Compound & Space group & Case & Theory & Remark & Result & measured \\
\hline
*SiCl2SiCl3 → *SiCl3 + *SiCl2 on the Si-terminated (10-12) facet of NbSi2 & - & - & r2SCAN+rVV10//rev-vdW-DF2 & not checked against measurements & ΔE_r (each adsorbed species calculated separately) -0.32 eV & - \\
a-InGaZnO4 with interstitial O & - & site with a peroxide configuration at q = 0, O–Ga = 1.88 Å and O–Zn = 2.07 Å on one O, O–Zn = 2.00 and 2.22 Å on the other, E_F at the CBM, referenced to ½O2 & HSE06 (relaxed in HSE06) & a learned potential made the glass; not checked against measurements, and a related check on crystals missed; one site in one model; includes a lasting rearrangement of the glass & formation energy in charge state -2 -1.04 eV & - \\
isolated neutral Be–Y atom pair & - & lowest state found, a positive value means Y is the positive end of the dipole & scalar-relativistic r2SCAN & - & μ(R = 2.4 Å) 2.45 D & - \\
titanium silicon carbide (Ti3SiC2) & P6_3/mmc, no. 194 & vacancy-mediated Co diffusion, substituting for Si, as a complex with a vacant Si site & PBEsol on r2SCAN geometries & the same calculation in r2SCAN missed its lab check; a lower path may be missing; diffusion in real samples may be far faster & activation energy of diffusion with equilibrium vacancies, referenced to bulk Si 3.20 eV & - \\
bare copper(111) & - & tricarbonyl(trimethylenemethane)ruthenium adsorbed on a full inhibitor layer of butylphosphonic acid (bound by BuPO3H2 → PC4H10O3* + ½ H2; 5.4 per nm²), slab cell with a surface area of 1.48 nm² & rev-vdW-DF2//r2SCAN+rVV10 & not checked against measurements & energy change on adsorption of the intact molecule (negative if bound) -0.31 eV & - \\
a-InGaO (In:Ga = 3:1) & - & In atom (with a share of the trapped electrons; neighbours O at 2.04, 2.11 and 2.16 Å; nearest metal In at 2.84 Å; 3.18 Å from the defect) at interstitial H (charge -1; as a hydroxyl; nearest metals In at 2.6 Å, In at 2.6 Å, In at 2.7 Å, Ga at 2.8 Å and Ga at 2.9 Å) & LAK on r2SCAN geometries & such values missed their lab check, which had only other elements; a learned potential made the glass; it may ionize in a larger cell; metals trap two of the electrons, and in HSE06 such forms are almost never as stable as charge +1 & C_Q(¹¹⁵In) 292 MHz; quadrupole asymmetry parameter η 0.51 & - \\
the reaction CH3CHCHCH* → CH3CCHCH* + H* on Si-terminated PtSi(011) (axes b < a < c) & - & - & r2SCAN+rVV10//rev-vdW-DF2 & the same calculation in rev-vdW-DF2 missed its lab check; the barrier may be too low, as DFT didn't follow the whole path & energy barrier for the surface reaction from the adsorbed initial state 1.39 eV & - \\
a-GaZnO (Ga:Zn = 1:2) & - & Ga atom (bonded to 4 O; 3.45 Å from the defect) at interstitial H (charge -1; as H on metal; nearest metals Ga at 1.5 Å, Zn at 2.2 Å, Zn at 2.3 Å, Zn at 2.9 Å and Zn at 3.4 Å) & r2SCAN & not checked against measurements; a learned potential made the glass; usually not the lowest form at this charge; without the cell's charged background, about 0.2 eV higher per unit of positive charge; with the core hole its sign may differ & Ga 1s BE shift (initial state only) vs. mean Ga BE of the defect-free film -0.23 eV; initial-state contribution to the Ga 1s binding energy shift, referenced to the same atom with no defect present 0.03 eV & - \\
hafnium aluminum carbide Hf3Al3C5 & P6_3/mmc, no. 194 & structure optimized with r2SCAN & HSE06 & - & ρλ along the a axis at constant λ 22.3 ×10⁻¹⁶ Ω m²; resistivity–mean free path product for transport along c, constant-λ approximation 1710 ×10⁻¹⁶ Ω m²; resistivity-mean free path product ρλ in the constant-λ approximation (from the orientationally averaged conductivity) 33.2 ×10⁻¹⁶ Ω m² & - \\
gaseous GeHMeCl & - & name: chlorohydrido(methyl)germanium & CCSD(T)//ωB97X-D3(BJ) & not checked against measurements & IE_v 8.44 eV; adiabatic ionisation potential (AIP) 7.41 eV; electron affinity (vertical) 1.37 eV; adiabatic electron affinity E_ea 2.15 eV; vertical detachment energy of the anion 2.79 eV & - \\
diamond cubic silicon & Fd-3m, no. 227 & Cu interstitial (Cu_{i}), most stable geometry for each charge state & HSE06 & - & charge-state transition level (0/+) referenced to the VBM 1.04 eV; pressure dependence of the (+1/0) level above E_V, d(E_T − E_V)/dP -9 meV/GPa; pressure coefficient of E_C − ε(+1/0) -9 meV/GPa & Si (Fd-3m): defect level below the conduction band = 0.15 eV (for Cu, donor, interstitial Cu) \\
gas-phase dissociative electron attachment e⁻ + Ga(allyl)Me → GaMe + allyl⁻ & - & - & CCSD(T)//ωB97X-D3(BJ) & not checked against measurements & thermodynamic energy threshold E_thr at 0 K 0.31 eV & - \\
amorphous In-Ga oxide (In:Ga = 1:1) & - & O atom (bonded to 2 In and 1 Ga; 2.68 Å from the defect) at an O vacancy holding one H (charge -1; as H on metal; the missing O was bonded to 2 In and 1 Ga; nearest metals Ga at 1.7 Å, In at 2.3 Å, In at 2.4 Å, Ga at 3.1 Å and In at 3.2 Å) & HSE06 on r2SCAN geometries & such values missed their lab check; a learned potential made the glass; metals trap two of the electrons, and in HSE06 such forms are almost never as stable as charge +1 & ¹⁷O NMR quadrupolar coupling parameter C_Q 5.20 MHz & - \\
zinc-blende-type GaN alloyed with Ca and Si at cation fractions of 16.7% and 16.7%, respectively & - & unstressed, disorder represented by a single Ga32Ca8Si8N48 quasirandom cell & r2SCAN+rVV10 & - & Bader charge of Ga (average) 1.63 e; Bader charge of Si (average) 3.12 e; Bader charge of Ca (average) 1.44 e; Bader charge of N (average) -1.84 e & - \\
orthorhombic Hf0.5Zr0.5O2 MIM structure (W(001) electrodes, O excess of 6.0 atoms/nm²) & - & O atom (bonded to 2 Hf at 2.06 to 2.18 Å and 1 W at 2.09 Å; 2.0 Å from the defect's centre; 2.1 Å into the orthorhombic Hf0.5Zr0.5O2 from the electrode's outer plane that the polarization points away from) at an O vacancy (3.9 Å into the orthorhombic Hf0.5Zr0.5O2 from the electrode's outer plane that the polarization points away from) in a stack & r2SCAN ΔSCF & atoms' shifts narrowly missed their lab check; one small model of the interface; the stack has a lower, rebuilt form; includes a wider rearrangement of the stack; the oxide's binding energies are probably too high & O 1s core-electron binding energy (CEBE) from the Fermi level, with one-line calibration to experiment 530.05 eV & - \\
polar Pca2₁ phase of HfO2 with 6.25 cat.% Sc and compensating vacancies on 1.56% of O sites & - & ε_biax = -2%, (111) film, one Hf30Sc2O63 SQS, monodomain, axes: 1 long, 3 along P (P = 0 in fluorite) & PBEsol & not checked against measurements & piezoelectric coefficient e33 -1.45 C/m²; piezoelectric coefficient e31 -0.94 C/m²; piezoelectric coefficient e32 -1.36 C/m²; piezoelectric coefficient e15 -0.10 C/m²; piezoelectric coefficient e24 0.70 C/m² & - \\
bixbyite indium oxide & Ia-3, no. 206 & Fe replacing In (Fe_{In}), In site in a shell of 6 O, mean radius 2.18 Å, charge states +2 and +1 with net moments of 3 μB and 4 μB respectively, the +1 state being metastable & HSE06 & a lower electronic state was found; such values missed their lab check & reorganization energy in charge state +2, from the optimized geometry of charge state +1 0.80 eV; Huang–Rhys factor on the q = +2 potential energy surface, starting from the q = +1 structure 21; effective phonon frequency ħΩ for charge state +2 in the +2/+1 configuration coordinate diagram 33 meV; reorganization energy in charge state +1, from the optimized geometry of charge state +2 1.08 eV; Huang–Rhys factor on the q = +1 potential energy surface, starting from the q = +2 structure 29; effective phonon frequency ħΩ for charge state +1 in the +2/+1 configuration coordinate diagram 34 meV & - \\
the second intermediate in the aqueous cleavage of the Si-N bond of Si(NH2)F2-N(SiH3)2 (a cluster model of silicon nitride) by water & - & 3 further explicit waters, in pure water, associative path; at this point: adduct & B3LYP-D4/C-PCM & - & Si-N bond distance (bond to the leaving group) 1.732 Å; d(Si–O) of the new bond 1.672 Å; bond angle between the newly attached and departing groups 125 ° & - \\
gas-phase dissociative ionization e⁻ + PHMe2 → PMe2⁺ + H + 2 e⁻ & - & - & PBE0-D3(BJ)//ωB97X-D3(BJ) & not checked against measurements & thermodynamic energy threshold E_thr at 0 K 11.21 eV & - \\
isolated Mg atom on unsupported graphene with a tetravacancy centred on one C site, its three neighbours also missing & - & - & rev-vdW-DF2 on r2SCAN+rVV10 geometries & not checked against measurements; leaving the opening costs more & cross-layer diffusion barrier starting at the landing site 0.02 eV & - \\
GeO2-on-germanium system with (110) substrate orientation & - & Ge atom (bonded to 1 H at 1.51 Å and 3 O at 1.74 to 1.77 Å; 2.0 Å into the amorphous GeO2 from the interface) in a stack & HSE06 ΔSCF & atoms' shifts narrowly missed their lab check; one small model of the interface; includes this model's interface dipole & Ge 2p binding energy shift relative to the average inside the Ge layer 1.53 eV & - \\
SiClN(CH3)2/NiSi(111) with mixed Ni/Si termination & - & - & rev-vdW-DF2 & the surface itself rearranges & shortest N-Si distance (adsorbate N, surface Si) 1.95 Å; shortest Si-Si bond length at the adsorbate/surface interface 2.37 Å; shortest Si-Ni distance (adsorbate Si, surface Ni) 2.45 Å; largest C-N bond length inside the adsorbate 1.50 Å; N–Si bond distance in the adsorbate 1.96 Å; Si–Cl bond distance in the adsorbate 2.12 Å & - \\
dissociation of CCCCC* into CCCC* and C* on Ni-terminated δ-Ni2Si(100) (lattice parameters b < a < c) & - & - & rev-vdW-DF2 & - & transition-state C–C bond length for the bond being broken 2.00 Å; transition-state imaginary-mode wavenumber with immobile slab atoms, sign dropped 369 cm-1; net adsorbate charge at the transition state from Bader analysis -2.12 e; change in forward activation energy on including zero-point energy -0.06 eV & - \\
the aqueous cleavage of the Hf-O bond of Hf(OH)2F-OHf(OH)3 (a cluster model of HfO2) by H3PO4 & - & 3 further explicit waters, etchant at 1 mol/L, an alternative to the lowest path found, a path on which the metal first binds the new group & LC-ωPBE-D3(BJ)/SMD//B3LYP-D4 & this method missed its lab check; the vibrations don't confirm a saddle; the metal has fewer neighbors than in many solids, so may react far more easily than its film; the metal may hold too few waters; ωB97M-V's barriers on metals are below measured ones; forms with a further bridge, which can be much lower, were left out & Δ‡G at 25 °C (greatest increase from the reactants or any preceding local minimum) 71.1 kJ mol⁻¹ & - \\
PdBe12 intermetallic & I4/mmm, no. 139 & structure optimized with r2SCAN & LAK & - & average carrier speed at the Fermi level 6.88 ×10⁵ m/s & - \\
rearranged form of amorphous SiO2 with F & - & one impact of a neutral 25 eV Ar atom, incident along the normal, on a line that passes 0.56 Å from F 1.4 Å below the top and 0.92 Å from Si 2.3 Å below the top, slab at 0 K & r2SCAN molecular dynamics & the total energy wasn't well conserved; one trajectory, not a mean; a learned potential made the glass & final kinetic energy E_k of the atoms left behind after a 569 fs simulation 3.28 eV; ΔPE at the last time step (569 fs) 6.81 eV; energy lost to the surrounding solid (modeled as damping) by the end of the simulation at 569 fs 15.28 eV & - \\
lone iridium adatom on suspended monolayer 1H-MoTe2 with one oxygen dopant replacing an Te atom of the upper face & - & at the preferred binding site & r2SCAN+rVV10 & - & z (mid-plane of the sheet = 0) -0.65 Å; atoms-in-molecules (AIM) charge on Ir -0.71 e; Hirshfeld atomic spin moment, Ir 0.03 Bohr magnetons; net spin magnetization 1 Bohr magnetons; minimum Ir–Mo distance 2.36 Å; minimum Ir–Te distance 2.57 Å & - \\
wet-etch step in which aqueous HF2⁻ breaks the Ge-O bond of the GeO2 cluster model Ge(OH)3-OGe(OH)3 & - & 1 M etchant, 3 more waters treated explicitly, associative channel & r2SCAN-D4/SMD//B3LYP-D4 & this method missed its lab check; the change with temperature is unreliable & common logarithm of the transition-state theory (TST) rate per bond per second in 1 molar etchant at 80 °C 9.9 & - \\
Cl/β-Mo2N(001) (atomic adlayer, Mo/N-terminated substrate) & - & lateral cell area: 1.08 nm² & optB88-vdW//rev-vdW-DF2 & not checked against measurements & average formation energy per adsorbed species at 0.9 per square nanometre, relative to Cl2 in the gas phase -2.85 eV; average formation energy per adsorbed species at 3.7 per square nanometre, relative to Cl2 in the gas phase -2.85 eV; average formation energy per adsorbed species at 5.6 per square nanometre, relative to Cl2 in the gas phase -2.83 eV; average formation energy per adsorbed species at 6.5 per square nanometre, relative to Cl2 in the gas phase -2.71 eV; average formation energy per adsorbed species at 7.4 per square nanometre, relative to Cl2 in the gas phase -2.59 eV; average formation energy per adsorbed species at 9.3 per square nanometre, relative to Cl2 in the gas phase -2.40 eV & - \\
the gas-phase dissociative electron attachment e⁻ + ZnMe(NEt2) → Zn(NEt2) + CH3⁻ & - & - & r2SCAN-D4//ωB97X-D3(BJ) & not checked against measurements & thermodynamic energy threshold E_thr at 0 K 3.19 eV & - \\
the gas-phase ion-pair formation e⁻ + Zr(OMe) → Zr⁺ + OCH3⁻ + e⁻ & - & - & PBE0-D3(BJ)//ωB97X-D3(BJ) & not checked against measurements; an atom's spin-orbit lowering may be too small & thermodynamic energy threshold E_thr at 0 K 9.66 eV & - \\
substrate-free HfO2 film 6 cation layers thick, cut parallel to the (101) plane of the tetragonal P42/nmc crystal & - & indexed on a 3.6 × 3.6 × 5.2 Å cell, bare, doped with 1 Ti for Hf per 45 Å² cell, dopants in the middle layers & LDA on r2SCAN+rVV10 geometries & not checked against measurements & dopant formation energy with rutile TiO2 as source and monoclinic HfO2 as sink 0.193 eV per Ti; vacuum-level step change abs(ΔE_vac(doped) − ΔE_vac(undoped)) 0.01 eV & - \\